crystal, symmetry, case, method, remark, result
Cu4Al, "P213, no. 198", -, LAK, doubtful, density of states within about 0.4 eV of the Fermi level 0.281 states/eV per atom
Ir2NiCuAl2, "P4mm, no. 99", uniaxially strained by -1.2% along [110], PBEsol, -, "density of states within about 0.4 eV of the Fermi level 0.545 states/eV per atom; energy relative to the unstrained cell 1.833 meV/atom; uniaxial stress, positive in tension -3.574 GPa"
CrRh2Pb, "I4/mmm, no. 139", lattice parameters set to CrRh2Sn values, rSCAN, -, density of states within about 0.4 eV of the Fermi level 0.481 states/eV per atom; largest spin moment on one atom 2.934 μB
carbon diselenide (CSe2), "P-3m1, no. 164", -, rVV10, -, density of states within about 0.4 eV of the Fermi level 0.623 states/eV per atom; energy relative to the P42/mnm structure 710.7 meV/atom